First-principles data

HfNb4Se7Te3 in P3m1 / rev-vdW-DF2 / density of states within about 0.4 eV of the Fermi energy: 0.518 states/eV per atom
B2Fe5Si in I4/mcm / r2SCAN / density of states within about 0.4 eV of the Fermi energy: 0.559 states/eV per atom / near-EF spin polarization: -39.23 % / largest single-site spin moment (m_max): 2.492 Bohr magnetons
CdCu2Se4Sn in C2 / rev-vdW-DF2 / density of states within about 0.4 eV of the Fermi energy: 0.472 states/eV per atom
FeIr2Zn in P4/mmm, (001) biaxial strain, ε∥ = +3%, ε⊥ = 0 / MVS / density of states within about 0.4 eV of the Fermi energy: 0.672 states/eV per atom / near-EF spin polarization: -5.39 % / largest single-site spin moment (m_max): 3.270 Bohr magnetons